[r2SCAN] tetragonal Ti3RhIr2 (P4/mmm): absorption of a small sphere in water (400 to 700 nm) = 9.0 μm²/μm³, absorption of a small sphere in water (700 to 1350 nm) = 5.1 μm²/μm³
[r2SCAN] TiWAs4 (Cm): absorption of a small sphere in water (400 to 700 nm) = 7.5 μm²/μm³, absorption of a small sphere in water (700 to 1350 nm) = 2.6 μm²/μm³
[r2SCAN] Ti2MoNi (P4/mmm): absorption of a small sphere in water (400 to 700 nm) = 10 μm²/μm³, absorption of a small sphere in water (700 to 1350 nm) = 4.0 μm²/μm³
[r2SCAN+U] cubic EuAmZrTiO6 (F-43m): absorption of a small sphere in water (400 to 700 nm) = 4.1 μm²/μm³, absorption of a small sphere in water (700 to 1350 nm) = 8.6 μm²/μm³